DFT results

Pt(111) at +2% strain, 350 °C, 10000 Pa / RPBE (remark: counted from water less hydrogen) / energy of adsorbed oxygen: 1.34 eV
Os(0001) surface under +0.5% strain at 230 °C and 10000 Pa / VASP (RPBE) (remark: counted from water less hydrogen) / energy of adsorbed oxygen: 0.04 eV
Pt on Rh(111) at 25 °C and 10 Pa with +1% applied strain / RPBE (remark: counted from water less hydrogen) / energy of adsorbed oxygen: 1.95 eV
Pt on Ru(0001) at 300 °C and 3000 Pa with −1.5% applied strain / RPBE (remark: counted from water less hydrogen) / energy of adsorbed oxygen: 2.37 eV
Ir/Ru(0001) surface (T = 160 °C, p = 10000 Pa) / our DFT code (PBE) (remark: counted from water less hydrogen) / energy of adsorbed oxygen: 1.11 eV